DFT results

compound, space group, theory, remark, result
Li2PtH6, Fm-3m, PBEsol, -, volume 8.0 Å³/atom
Fe2NbP2, "I4/mmm, no. 139", PBEsol, -, formation energy -0.73 eV/atom
CaFeN, "P42/mmc, no. 131", r²SCAN, -, density 3.90 g/cm³; states at Fermi level 0.01 per eV per atom
Th2Rh3Si5, Ibam, r²SCAN, -, volume 17.2 Å³/atom
CCoLa, "P63/mmc, no. 194", r²SCAN, -, magnetic moment 0.00 μB/atom
Tm6TlIn, Fm-3m, r²SCAN, 4f moments left out, magnetic moment 0.39 μB/atom
B2Ca3F4O4, "C2, no. 5", HSE06, -, computed least direct gap 7.74 eV
Br6Cs7I5V2, "C2/m, no. 12", r2SCAN+U, -, largest atomic moment 2.52 μB; magnetisation 0.00 T; lead of parallel spins over the best other order -121 meV per magnetic atom
CuGeO6Te, "C2, no. 5", r²SCAN, -, largest atomic moment 0.73 μB; magnetisation 0.00 T
ReV, "Pm-3m, no. 221", r²SCAN, -, volume 13.8 Å³/atom
Ba2O6TaTl, "I4/m, no. 87", HSE06, -, computed band gap 3.77 eV
Zr6RuSn2, P-62m, a learned potential, -, "height above the crystal of the lowest other structure that a search finds, as a learned potential alone relaxes both 87 meV per atom"